First-principles data

r²SCAN+D3(BJ) predicts that rhombohedral Al2CuTi(11-20) surface in R-3m, no. 166 (t_film = 4.2 Å) (remark: doubtful: it includes the strain energy of another functional's geometry) has a γ_surf of 1.7 J/m². PET-OMAD-S (machine-learned potential) gives a neutral Mg-on-La antisite (site 3 of 3) in SrMg6La5 in C2/m (24-atom cell, from the pure elements) an E_f of 0.4 eV.